{"compound": "SrGa2S4 (strontium gallium sulfide)", "space_group": "I422, no. 97", "method": "PET-OMat-S (machine-learned potential)", "Voigt–Reuss–Hill shear modulus [GPa]": 20.63, "Hill Young's modulus E_H [GPa]": 51.75, "C11 [GPa]": 53.21, "C12 [GPa]": 23.74, "C13 [GPa]": 16.29, "C33 [GPa]": 106.3}